Relaxed structures from a DFT study of a Ga dangling bond (backed by three N) near the interface of HfO2 on GaN(0001)

They can include metastable forms and reference structures, such as a clean host or a free molecule. Learned potentials proposed many of the starting structures, and made any amorphous part.

A reaction's end (Ga75H5Hf36N75O74, net moment 1 μB), relaxed in r2SCAN under constraints:
265
Lattice="11.4785 0 0 -0.4415 11.47 0 0.3635 -0.1144 23.3649" pbc="T T T"
N 6.727 0.428 0.08
N 8.953 2.61 0.072
N 5.783 3.389 0.071
N 2.57 3.985 0.11
N 10.983 4.734 0.137
N 4.896 6.389 0.12
N 1.842 7.034 0.127
N 10.259 7.88 0.1
N 1.005 10.263 0.106
N 0.578 1.601 0.171
N 7.007 8.644 0.206
N 4.17 9.354 0.209
N 8.015 5.647 0.269
N 9.336 10.936 0.319
N 3.676 0.988 0.359
Ga 4.373 4.579 0.715
Ga 0.565 8.438 0.694
Ga 8.825 9.085 0.712
Ga 8.492 0.855 0.778
Ga 10.738 2.924 0.804
Ga 7.554 3.799 0.772
Ga 1.265 5.275 0.789
Ga 9.842 6.116 0.819
Ga 5.846 10.087 0.835
Ga 2.805 10.605 0.758
Ga 5.4 1.637 0.861
Ga 2.253 2.212 0.889
Ga 6.638 6.868 0.942
Ga 3.554 7.614 0.882
Ga -0.329 11.396 0.975
N 8.475 0.776 2.746
N 7.58 3.831 2.747
N 4.447 4.588 2.714
N 0.519 8.407 2.702
N 8.888 9.15 2.719
N 5.385 1.556 2.795
N 2.274 2.271 2.825
N 10.683 3.018 2.778
N 1.361 5.333 2.757
N 9.782 6.116 2.776
N 6.669 6.87 2.847
N 3.58 7.634 2.812
N 5.831 9.989 2.792
N 2.734 10.681 2.753
N -0.369 11.429 2.874
Ga 6.717 0.288 3.418
Ga 3.614 0.993 3.398
Ga 8.908 2.551 3.398
Ga 5.801 3.351 3.384
Ga 2.699 4.075 3.394
Ga 11.089 4.817 3.405
Ga 8.026 5.604 3.423
Ga 4.89 6.349 3.421
Ga 1.799 7.12 3.395
Ga 10.23 7.91 3.375
Ga 7.137 8.681 3.404
Ga 4.061 9.432 3.396
Ga 0.987 10.153 3.417
Ga 9.315 10.926 3.403
Ga 0.508 1.763 3.451
N 5.808 3.33 5.341
N 6.706 0.257 5.363
N 3.605 1.007 5.351
N 0.502 1.78 5.393
N 8.905 2.549 5.363
N 2.708 4.084 5.356
N 11.094 4.839 5.372
N 8.017 5.614 5.377
N 4.912 6.373 5.369
N 1.814 7.131 5.362
N 10.219 7.905 5.353
N 7.136 8.667 5.365
N 4.05 9.421 5.357
N 0.956 10.174 5.375
N 9.329 10.944 5.362
Ga 11.542 -0.014 5.986
Ga 8.466 0.761 5.998
Ga 5.375 1.532 5.958
Ga 2.279 2.288 5.973
Ga 10.665 3.062 6.022
Ga 7.577 3.825 5.984
Ga 4.477 4.592 5.983
Ga 1.38 5.35 6.004
Ga 9.784 6.127 6.01
Ga 6.679 6.889 5.999
Ga 3.583 7.646 5.994
Ga 0.494 8.399 6.017
Ga 8.896 9.168 6.018
Ga 5.811 9.939 5.99
Ga 2.725 10.692 5.987
N 11.543 0.009 7.942
N 5.383 1.518 7.899
N 2.281 2.293 7.919
N 7.585 3.826 7.934
N 4.489 4.595 7.927
N 5.801 9.931 7.943
N 2.715 10.696 7.935
N 8.468 0.755 7.952
N 10.677 3.072 7.995
N 1.383 5.355 7.973
N 9.777 6.131 7.983
N 6.672 6.896 7.963
N 3.575 7.646 7.959
N 0.48 8.403 7.984
N 8.892 9.181 7.987
Ga 3.617 1.021 8.524
Ga 5.808 3.299 8.523
Ga 2.731 4.07 8.543
Ga 6.692 0.24 8.564
Ga 0.536 1.777 8.589
Ga 8.896 2.539 8.568
Ga 11.098 4.869 8.635
Ga 7.998 5.618 8.579
Ga 4.902 6.375 8.594
Ga 1.816 7.141 8.61
Ga 7.119 8.68 8.62
Ga 4.039 9.43 8.586
Ga 0.941 10.204 8.562
Ga 9.357 10.968 8.613
Ga 10.192 7.908 8.658
N 3.638 1.026 10.445
N 5.816 3.281 10.447
N 6.702 0.224 10.506
N 8.901 2.529 10.53
N 2.768 4.06 10.48
N 7.971 5.614 10.526
N 4.021 9.435 10.542
N 0.932 10.216 10.499
N 0.569 1.792 10.567
N 11.106 4.887 10.647
N 4.874 6.379 10.563
N 1.787 7.14 10.595
N 7.104 8.695 10.588
N 9.379 10.991 10.58
N 10.162 7.924 10.656
Ga 8.435 0.733 11.143
Ga 5.394 1.516 11.128
Ga 2.378 2.291 11.128
Ga 10.678 3.058 11.079
Ga 7.547 3.808 11.053
Ga 4.53 4.548 11.129
Ga 1.472 5.297 11.144
Ga 0.47 8.475 11.144
Ga 2.705 10.743 11.083
Ga 11.589 0.01 11.246
Ga 6.659 6.906 11.159
Ga 3.558 7.677 11.193
Ga 8.838 9.237 11.245
Ga 5.756 9.967 11.242
Ga 9.692 6.129 11.297
O 5.357 1.287 12.918
O 10.625 2.83 12.93
O 7.518 3.693 12.914
O 4.826 4.24 12.948
O 2.079 5.274 12.948
O 2.499 11.036 12.866
O 8.254 0.763 13.038
O 2.514 2.4 13.013
O 6.412 6.902 12.998
O 0.61 8.638 13.017
O 0.291 0.055 13.13
O 9.23 6.134 13.071
O 3.369 7.878 13.077
O 8.609 9.713 13.07
O 5.66 9.904 13.094
H 9.447 10.079 13.395
Hf 8.844 2.518 13.926
Hf 1.526 7.04 13.903
Hf 0.715 1.916 13.981
H 8.921 7.911 13.986
Hf 6.493 5.104 14.108
Hf 3.976 0.811 14.169
Hf 5.098 8.005 14.206
Hf 3.37 4.337 14.344
Hf 1.277 10.19 14.37
Hf 6.988 10.944 14.448
O 4.721 6.029 14.629
O 11.435 5.988 14.681
Hf 9.438 6.219 15.05
O 6.718 8.971 15.032
O 1.917 0.786 15.138
O 8.911 4.16 15.062
O 3.158 10.43 15.149
O 1.51 3.396 15.187
O 10.499 1.832 15.345
O 4.011 2.508 15.445
O 2.422 5.908 15.421
O 5.693 0.356 15.492
O 1.475 8.284 15.488
O 7.868 1.8 15.607
O 7.431 6.347 15.62
O 6.045 4.086 15.776
O -0.148 10.157 15.793
O 8.552 10.674 15.823
O 4.279 8.36 16.157
Hf 0.697 4.921 16.319
O 9.708 7.919 16.362
Hf 10.701 0.171 16.669
Hf 6.062 2.197 16.683
Hf 7.809 8.801 16.676
Hf 4.278 10.39 16.844
Hf 9.328 3.124 16.909
O 9.997 5.247 16.863
Hf 2.537 2.19 17.028
Hf 2.971 7.102 17.03
Hf 0.01 8.595 17.213
O 6.276 10.126 17.203
O 2.439 4.333 17.346
O 4.645 5.832 17.313
Hf 6.67 5.459 17.439
O 0.859 1.175 17.536
O 0.731 6.568 17.51
O 7.525 3.465 17.636
O 11.394 3.555 17.563
O 3.583 0.499 17.669
O 2.045 8.872 17.898
O 9.797 1.422 18.036
O 6.866 7.495 17.953
O 4.437 2.807 18.104
O 10.653 10.219 18.198
O 6.138 0.903 18.338
O 8.234 9.546 18.681
Hf 3.827 4.693 18.802
Hf 10.417 5.646 18.847
O 8.443 5.823 18.808
O 4.43 9.876 18.86
O 3.076 6.697 19.093
O 10.503 7.67 19.143
Hf 11.539 2.26 19.173
Hf 6.415 10.557 19.19
O 2.124 2.739 19.314
O 5.862 4.856 19.267
Hf 4.352 1.119 19.607
O 10.091 3.739 19.61
Hf 7.925 7.581 19.739
Hf 2.871 8.941 19.723
Hf 9.669 10.473 19.955
O 11.421 0.569 20.307
O 2.362 10.74 20.348
O 8.385 0.17 20.436
O 6.455 8.921 20.457
O 5.563 2.497 20.686
O 1.342 5.131 20.744
O 5.735 0.058 20.753
O 1.375 7.916 20.858
O 3.893 4.683 20.959
O 9.059 8.743 21.016
O 10.052 5.913 21.067
O 4.018 7.925 21.122
Hf 6.155 4.402 21.169
O 6.898 6.454 21.191
O 11.185 9.871 21.249
O 2.969 1.501 21.32
O 11.666 2.853 21.28
O 7.943 3.424 21.26
Hf 10.865 7.834 21.301
Hf 2.132 3.346 21.433
Hf 2.647 6.436 21.405
Hf 7.113 1.343 21.495
Hf 1.454 -0.041 21.609
Hf 9.995 3.939 21.648
Hf 5.784 8.023 22.071
H 8.277 5.768 22.642
H 3.99 0.98 22.705
H 9.801 10.826 22.672

A reaction's end (Ga75H5Hf36N75O74, net moment 1 μB), relaxed in r2SCAN:
265
Lattice="11.4785 0 0 -0.4415 11.47 0 0.3635 -0.1144 23.3649" pbc="T T T"
N 8.95 2.606 0.049
N 6.722 0.424 0.059
N 0.578 1.592 0.147
N 5.779 3.385 0.056
N 2.565 3.981 0.097
N 10.978 4.728 0.119
N 4.895 6.384 0.096
N 1.836 7.028 0.128
N 10.257 7.877 0.082
N 1.003 10.255 0.095
N 7.007 8.64 0.192
N 4.17 9.348 0.195
N 8.015 5.64 0.25
N 9.333 10.929 0.309
N 3.674 0.979 0.355
Ga 4.372 4.573 0.714
Ga 0.559 8.434 0.701
Ga 8.822 9.081 0.718
Ga 8.486 0.849 0.77
Ga 10.733 2.914 0.795
Ga 7.55 3.791 0.767
Ga 1.258 5.264 0.793
Ga 9.839 6.111 0.814
Ga 5.845 10.083 0.836
Ga 2.805 10.596 0.762
Ga 5.399 1.632 0.858
Ga 2.249 2.202 0.886
Ga 6.636 6.862 0.934
Ga 3.559 7.607 0.882
Ga -0.335 11.393 0.97
N 8.47 0.763 2.737
N 7.577 3.815 2.738
N 4.444 4.574 2.708
N 0.514 8.393 2.698
N 8.884 9.136 2.716
N 2.732 10.666 2.75
N 5.383 1.542 2.79
N 2.269 2.256 2.818
N 10.679 3.002 2.767
N 1.357 5.317 2.751
N 9.779 6.102 2.767
N 6.666 6.856 2.838
N 3.579 7.62 2.807
N 5.827 9.976 2.788
N -0.373 11.416 2.867
Ga 6.714 0.274 3.422
Ga 3.612 0.979 3.401
Ga 8.904 2.535 3.4
Ga 5.799 3.335 3.389
Ga 2.697 4.058 3.397
Ga 11.084 4.799 3.405
Ga 8.021 5.587 3.421
Ga 4.89 6.333 3.424
Ga 1.798 7.104 3.395
Ga 10.225 7.894 3.379
Ga 7.133 8.666 3.409
Ga 4.059 9.418 3.402
Ga 0.982 10.14 3.42
Ga 9.31 10.913 3.405
Ga 0.504 1.749 3.455
N 5.806 3.306 5.345
N 6.703 0.236 5.367
N 3.603 0.986 5.355
N 0.497 1.756 5.397
N 8.9 2.523 5.367
N 2.705 4.06 5.357
N 11.091 4.811 5.369
N 8.012 5.588 5.375
N 4.911 6.35 5.372
N 1.814 7.107 5.359
N 10.215 7.882 5.354
N 7.132 8.645 5.37
N 4.047 9.401 5.361
N 0.953 10.156 5.376
N 9.324 10.922 5.366
Ga 8.461 0.736 6.012
Ga 5.372 1.508 5.97
Ga 2.275 2.265 5.98
Ga 10.658 3.036 6.032
Ga 7.575 3.8 5.994
Ga 4.474 4.567 5.988
Ga 1.375 5.326 6.007
Ga 9.78 6.097 6.006
Ga 6.679 6.865 6.006
Ga 3.581 7.624 5.999
Ga 0.495 8.377 6.013
Ga 8.891 9.146 6.026
Ga 5.807 9.919 6
Ga 2.722 10.671 5.995
Ga 11.094 11.433 5.996
N 5.381 1.488 7.916
N 2.274 2.263 7.931
N 4.484 4.565 7.935
N 2.711 10.67 7.948
N 11.532 -0.022 7.959
N 8.459 0.719 7.975
N 10.665 3.037 8.012
N 7.582 3.792 7.951
N 1.376 5.325 7.98
N 9.773 6.089 7.976
N 6.673 6.867 7.978
N 3.576 7.622 7.967
N 0.486 8.374 7.979
N 8.888 9.149 8.006
N 5.796 9.909 7.959
Ga 3.614 0.995 8.536
Ga 5.803 3.27 8.534
Ga 6.685 0.212 8.598
Ga 0.529 1.746 8.602
Ga 8.887 2.499 8.592
Ga 2.724 4.042 8.55
Ga 11.092 4.835 8.646
Ga 8.001 5.584 8.589
Ga 4.899 6.346 8.595
Ga 1.818 7.11 8.61
Ga 10.203 7.859 8.631
Ga 7.106 8.654 8.628
Ga 4.037 9.404 8.601
Ga 0.936 10.174 8.567
Ga 9.349 10.936 8.633
N 3.634 0.998 10.463
N 5.809 3.25 10.464
N 2.761 4.027 10.494
N 7.976 5.575 10.547
N 0.925 10.183 10.509
N 6.69 0.194 10.556
N 0.558 1.75 10.591
N 8.884 2.464 10.574
N 4.874 6.347 10.57
N 1.796 7.105 10.606
N 10.189 7.851 10.622
N 7.093 8.675 10.623
N 4.025 9.412 10.567
N 9.366 10.933 10.641
N 11.097 4.844 10.672
Ga 2.366 2.259 11.131
Ga 10.664 3.016 11.087
Ga 7.542 3.769 11.065
Ga 4.522 4.521 11.13
Ga 6.656 6.869 11.145
Ga 0.476 8.433 11.134
Ga 8.875 9.142 11.139
Ga 2.697 10.712 11.086
Ga 8.417 0.67 11.214
Ga 5.382 1.494 11.159
Ga 1.462 5.266 11.153
Ga 3.563 7.648 11.194
Ga 11.588 -0.028 11.271
Ga 9.694 6.085 11.333
Ga 5.74 9.954 11.317
O 10.575 2.786 12.945
O 7.51 3.652 12.94
O 2.467 11.034 12.869
O 5.336 1.301 12.964
O 2.503 2.363 13.033
O 4.829 4.233 12.96
O 2.093 5.252 12.961
O 6.427 6.915 12.994
O 0.614 8.626 13.014
O 9.197 6.192 13.108
O 3.392 7.866 13.089
O 8.947 9.195 13.12
O 0.259 0.036 13.163
O 8.288 0.581 13.162
O 5.592 9.939 13.188
H 9.46 9.903 13.545
H 8.167 8.957 13.715
Hf 8.807 2.454 13.931
Hf 1.537 7.03 13.882
Hf 0.687 1.927 13.991
Hf 6.471 5.114 14.089
Hf 3.892 0.852 14.156
Hf 5.135 8.049 14.178
Hf 3.375 4.353 14.357
Hf 1.239 10.18 14.352
O 4.725 6.045 14.621
O 11.443 5.973 14.684
Hf 6.861 11.119 14.766
O 6.99 8.959 14.858
Hf 9.445 6.144 15.041
O 8.928 4.086 15.094
O 1.838 0.791 15.17
O 1.484 3.409 15.188
O 3.082 10.462 15.173
O 10.46 1.834 15.381
O 2.428 5.913 15.429
O 3.958 2.55 15.473
O 1.491 8.267 15.478
O 5.522 0.453 15.559
O 7.754 1.686 15.574
O 7.45 6.342 15.61
O 6.042 4.106 15.774
O 11.312 10.117 15.79
O 8.597 10.703 15.856
O 4.343 8.403 16.095
O 9.704 7.914 16.248
Hf 0.712 4.934 16.334
Hf 10.757 0.173 16.677
Hf 5.982 2.255 16.715
Hf 7.85 8.789 16.653
Hf 4.188 10.431 16.848
Hf 9.369 3.117 16.947
O 10.02 5.224 16.877
Hf 3.012 7.15 16.976
O 6.273 10.209 16.986
Hf 2.502 2.226 17.068
Hf 0.017 8.578 17.204
O 4.663 5.862 17.294
O 2.442 4.353 17.366
Hf 6.683 5.467 17.433
O 0.731 6.587 17.518
O 0.867 1.148 17.587
O 7.531 3.46 17.612
O 11.438 3.523 17.556
O 3.547 0.524 17.726
O 2.077 8.92 17.848
O 6.859 7.532 17.922
O 9.806 1.402 18.053
O 4.432 2.841 18.116
O 10.66 10.201 18.198
O 6.113 0.898 18.32
O 8.205 9.584 18.634
Hf 3.83 4.759 18.805
O 8.436 5.852 18.784
O 4.479 9.787 18.795
Hf 10.413 5.665 18.861
O 3.087 6.743 19.038
O 10.487 7.688 19.108
Hf 6.397 10.577 19.12
Hf 11.533 2.256 19.196
O 2.129 2.716 19.313
O 5.868 4.874 19.26
Hf 4.318 1.161 19.637
O 10.072 3.738 19.582
Hf 7.9 7.607 19.728
Hf 2.885 8.927 19.701
Hf 9.662 10.49 19.939
O 11.41 0.574 20.333
O 8.362 0.168 20.403
O 6.451 8.953 20.444
O 2.396 10.728 20.352
O 5.722 0.054 20.708
O 5.552 2.509 20.686
O 1.379 5.135 20.709
O 1.376 7.907 20.832
O 3.904 4.706 20.956
O 10.069 5.916 21.042
O 9.056 8.755 20.981
O 4.019 7.915 21.104
O 7.933 3.428 21.242
Hf 6.15 4.418 21.179
O 6.901 6.473 21.172
O 11.189 9.87 21.224
O 2.962 1.504 21.321
O 11.659 2.882 21.266
Hf 10.864 7.848 21.297
Hf 2.13 3.359 21.44
Hf 2.647 6.449 21.437
Hf 7.099 1.336 21.48
Hf 1.468 -0.061 21.616
Hf 9.978 3.938 21.647
Hf 5.786 8.044 22.067
H 8.274 5.77 22.626
H 3.994 0.966 22.702
H 9.796 10.819 22.662

A reaction's end (Ga75H5Hf36N75O74, net moment 1 μB), relaxed in r2SCAN:
265
Lattice="11.4785 0 0 -0.4415 11.47 0 0.3635 -0.1144 23.3649" pbc="T T T"
N 6.716 0.43 0.071
N 8.944 2.609 0.056
N 5.774 3.387 0.059
N 2.559 3.983 0.1
N 10.974 4.73 0.123
N 4.887 6.386 0.101
N 1.828 7.03 0.124
N 10.247 7.881 0.09
N 0.994 10.26 0.096
N 0.571 1.597 0.157
N 6.996 8.643 0.192
N 4.161 9.352 0.198
N 8.008 5.644 0.255
N 9.325 10.935 0.313
N 3.668 0.985 0.356
Ga 4.366 4.575 0.715
Ga 0.554 8.438 0.698
Ga 8.811 9.087 0.717
Ga 8.48 0.855 0.775
Ga 10.729 2.918 0.802
Ga 7.544 3.796 0.77
Ga 1.254 5.269 0.792
Ga 9.833 6.113 0.816
Ga 5.837 10.087 0.834
Ga 2.797 10.602 0.758
Ga 5.391 1.636 0.864
Ga 2.244 2.206 0.888
Ga 6.629 6.866 0.935
Ga 3.547 7.61 0.88
Ga -0.341 11.396 0.974
N 8.467 0.773 2.741
N 7.573 3.824 2.74
N 4.441 4.582 2.708
N 0.512 8.402 2.696
N 8.879 9.146 2.715
N 2.729 10.676 2.747
N 5.378 1.552 2.794
N 2.267 2.266 2.821
N 10.675 3.011 2.771
N 1.355 5.325 2.751
N 9.776 6.11 2.768
N 6.662 6.865 2.838
N 3.576 7.629 2.806
N 5.823 9.985 2.787
N -0.377 11.425 2.869
Ga 6.71 0.283 3.421
Ga 3.609 0.988 3.401
Ga 8.9 2.546 3.402
Ga 5.796 3.346 3.391
Ga 2.695 4.068 3.397
Ga 11.082 4.809 3.404
Ga 8.018 5.597 3.42
Ga 4.886 6.342 3.422
Ga 1.795 7.112 3.392
Ga 10.223 7.904 3.373
Ga 7.128 8.675 3.405
Ga 4.055 9.427 3.397
Ga 0.981 10.15 3.415
Ga 9.307 10.923 3.404
Ga 0.502 1.759 3.455
N 5.806 3.322 5.347
N 10.216 7.896 5.349
N 6.701 0.251 5.365
N 3.604 1 5.354
N 0.499 1.772 5.395
N 8.899 2.541 5.367
N 2.706 4.074 5.357
N 11.092 4.825 5.367
N 8.012 5.603 5.372
N 4.911 6.363 5.37
N 1.816 7.119 5.355
N 7.13 8.658 5.366
N 4.046 9.414 5.356
N 0.956 10.171 5.37
N 9.325 10.939 5.362
Ga 11.539 -0.022 5.987
Ga 8.46 0.754 6.005
Ga 5.372 1.525 5.968
Ga 2.277 2.279 5.979
Ga 10.659 3.052 6.03
Ga 7.575 3.818 5.997
Ga 4.474 4.582 5.99
Ga 1.376 5.34 6.004
Ga 9.779 6.111 5.999
Ga 6.679 6.877 6.003
Ga 3.583 7.637 5.995
Ga 0.5 8.392 6.001
Ga 8.891 9.161 6.013
Ga 5.806 9.933 5.993
Ga 2.724 10.686 5.992
N 11.541 -0.002 7.949
N 5.384 1.511 7.913
N 2.28 2.281 7.929
N 4.487 4.583 7.939
N 5.798 9.927 7.949
N 2.718 10.691 7.944
N 8.461 0.744 7.965
N 10.669 3.057 8.01
N 7.585 3.818 7.957
N 1.378 5.343 7.978
N 9.775 6.108 7.968
N 6.675 6.88 7.975
N 3.582 7.638 7.963
N 0.498 8.396 7.962
N 8.89 9.171 7.989
Ga 3.619 1.014 8.537
Ga 5.807 3.29 8.539
Ga 2.726 4.06 8.549
Ga 6.687 0.231 8.584
Ga 0.535 1.766 8.596
Ga 8.89 2.523 8.587
Ga 11.093 4.856 8.642
Ga 8.008 5.61 8.598
Ga 4.902 6.364 8.599
Ga 1.823 7.129 8.604
Ga 10.215 7.884 8.598
Ga 7.108 8.669 8.61
Ga 4.04 9.42 8.595
Ga 0.944 10.193 8.558
Ga 9.355 10.961 8.606
N 6.695 0.214 10.537
N 3.643 1.022 10.467
N 5.818 3.273 10.473
N 2.762 4.048 10.492
N 0.938 10.206 10.501
N 0.566 1.775 10.583
N 8.888 2.496 10.568
N 7.995 5.613 10.57
N 4.878 6.367 10.577
N 1.801 7.126 10.598
N 10.208 7.893 10.568
N 7.102 8.69 10.598
N 4.031 9.428 10.559
N 9.378 10.971 10.607
N 11.094 4.874 10.678
Ga 2.371 2.281 11.135
Ga 10.67 3.04 11.083
Ga 7.551 3.803 11.066
Ga 4.521 4.539 11.131
Ga 1.463 5.288 11.146
Ga 0.486 8.457 11.123
Ga 8.886 9.186 11.077
Ga 2.708 10.732 11.083
Ga 8.425 0.696 11.179
Ga 5.393 1.51 11.164
Ga 6.657 6.897 11.164
Ga 3.562 7.669 11.199
Ga 11.597 -0.006 11.255
Ga 9.718 6.154 11.316
Ga 5.756 9.965 11.283
O 10.587 2.792 12.936
O 7.534 3.726 12.944
O 2.483 11.036 12.869
O 5.367 1.29 12.971
O 2.503 2.382 13.038
O 4.795 4.216 12.964
O 2.069 5.258 12.957
O 6.403 6.914 13.012
O 0.57 8.634 13.016
O 8.98 9.085 13.041
O 0.282 0.038 13.143
O 8.305 0.595 13.109
O 9.277 6.562 13.111
O 3.348 7.891 13.09
O 5.637 9.936 13.143
H 9.102 8.05 13.166
H 9.764 9.526 13.408
Hf 8.806 2.463 13.913
Hf 1.504 7.03 13.885
Hf 0.682 1.909 13.987
Hf 6.394 5.106 14.106
Hf 3.917 0.835 14.168
Hf 5.1 8.052 14.195
Hf 3.321 4.33 14.349
Hf 1.253 10.186 14.359
O 4.672 6.051 14.622
Hf 6.869 11.074 14.646
O 11.416 5.949 14.682
O 6.768 8.997 15.011
O 9.004 4.1 15.057
Hf 9.427 6.171 15.084
O 1.858 0.777 15.158
O 1.472 3.392 15.196
O 3.108 10.446 15.163
O 10.456 1.81 15.357
O 2.39 5.902 15.427
O 7.757 1.718 15.539
O 3.958 2.525 15.469
O 1.459 8.266 15.479
O 5.568 0.404 15.553
O 7.429 6.298 15.584
O 6.013 4.093 15.789
O 11.295 10.12 15.777
O 8.546 10.704 15.851
O 4.281 8.382 16.136
O 9.674 7.916 16.24
Hf 0.686 4.925 16.336
Hf 10.723 0.165 16.672
Hf 5.995 2.226 16.718
Hf 7.813 8.844 16.675
Hf 9.357 3.111 16.918
O 9.982 5.242 16.897
Hf 4.201 10.4 16.866
Hf 2.972 7.12 16.998
Hf 2.501 2.208 17.062
O 6.242 10.191 17.14
Hf -0.003 8.58 17.204
O 4.644 5.853 17.306
O 2.42 4.35 17.366
Hf 6.667 5.459 17.442
O 0.702 6.579 17.519
O 0.846 1.149 17.563
O 7.53 3.456 17.598
O 11.396 3.522 17.55
O 3.55 0.515 17.708
O 6.875 7.508 17.914
O 2.031 8.9 17.868
O 9.784 1.405 18.037
O 4.416 2.832 18.112
O 10.634 10.197 18.192
O 6.114 0.927 18.356
O 8.195 9.58 18.668
Hf 3.816 4.736 18.807
O 8.413 5.822 18.821
O 4.424 9.835 18.849
Hf 10.391 5.655 18.879
O 3.064 6.728 19.06
O 10.44 7.682 19.113
Hf 11.522 2.251 19.19
Hf 6.38 10.579 19.176
O 2.111 2.705 19.306
O 5.854 4.858 19.259
Hf 4.316 1.152 19.634
O 10.073 3.731 19.603
Hf 7.897 7.599 19.728
Hf 2.847 8.932 19.715
Hf 9.643 10.483 19.951
O 11.393 0.569 20.319
O 8.356 0.173 20.431
O 6.429 8.929 20.443
O 2.353 10.731 20.357
O 5.705 0.065 20.747
O 5.537 2.513 20.695
O 1.358 5.12 20.705
O 1.344 7.897 20.838
O 3.889 4.703 20.956
O 9.034 8.753 21.003
O 10.059 5.912 21.06
O 3.992 7.921 21.116
Hf 6.142 4.418 21.179
O 6.886 6.466 21.176
O 11.169 9.871 21.236
O 2.951 1.504 21.324
O 11.655 2.861 21.275
O 7.925 3.43 21.25
Hf 10.839 7.846 21.309
Hf 2.12 3.352 21.444
Hf 2.628 6.441 21.422
Hf 7.089 1.351 21.497
Hf 1.443 -0.049 21.619
Hf 9.978 3.929 21.658
Hf 5.766 8.034 22.07
H 8.268 5.769 22.629
H 3.989 0.974 22.703
H 9.786 10.826 22.665
